Formula & Space group & Method & Result \\
\hline
Al5AsSb4 & R3m & PET-MAD-S 1.6 (machine-learned potential) & bulk modulus 54 GPa \\
magnesium niobium silicide (MgNb2Si2) & P4/mbm & SOGGA & formation energy -0.5 eV/atom \\